Within HSE06, C_Si + H near the SiO2/4H-SiC interface on the (11-20) face (0.9 Å into the 4H-SiC from interface 1) (remark: one site in one model; not checked against measurements) is found to have a dissociation energy to interstitial H 6.8 Å inside the 4H-SiC, Fermi level at the top of the 4H-SiC valence band of 2.47 eV, an energy to release H into an interstitial site 6.8 Å into 4H-SiC, Fermi level mid-gap in 4H-SiC of 2.47 eV and an E_b (positive = bound) vs. H_i at 6.8 Å depth in 4H-SiC, E_F = E_CBM of 4H-SiC of 2.57 eV.